Computed values

Task: estimate the TASK on r2SCAN geometries result for 4H-SiC (P63mc) with a substitutional Zn concentration of 1.3×10²¹/cm³ (2.78% of C lattice sites) (uncharged dopants in a regular array, each on a hexagonal site next to 4 silicon atoms, r2SCAN lattice as before doping, 3m symmetry at the dopant, SOC ignored) (remark: not checked against measurements; another form is close in energy, and other methods may prefer it).
Answer: calculated mean energy of the third-lowest minority-spin impurity band in the gap (above the valence band edge) 2.13 eV, calculated bottom of the third-lowest minority-spin impurity band in the gap (above the valence band edge) 1.75 eV, calculated top of the third-lowest minority-spin impurity band in the gap (above the valence band edge) 2.45 eV, filling of the third-lowest minority-spin impurity band in the gap 9.0 %, share on Zn of the third-lowest minority-spin impurity band in the gap 29 % and share on Zn's neighbors of the third-lowest minority-spin impurity band in the gap 29 %

Task: estimate the HSE06 on r2SCAN geometries result for 4H-SiC (P63mc) at a substitutional Cd doping level of 7.6×10²⁰/cm³ (1.56% of C lattice sites) (uncharged dopants in a regular array, each on a hexagonal site next to 4 silicon atoms, r2SCAN lattice as before doping, 3m symmetry at the dopant, SOC ignored) (remark: not checked against measurements).
Answer: calculated mean energy of the third-lowest minority-spin impurity band in the gap (above the valence band edge) 3.10 eV, calculated bottom of the third-lowest minority-spin impurity band in the gap (above the valence band edge) 3.07 eV, calculated top of the third-lowest minority-spin impurity band in the gap (above the valence band edge) 3.19 eV, filling of the third-lowest minority-spin impurity band in the gap 0.0 %, share on Cd of the third-lowest minority-spin impurity band in the gap 28 % and share on Cd's neighbors of the third-lowest minority-spin impurity band in the gap 29 %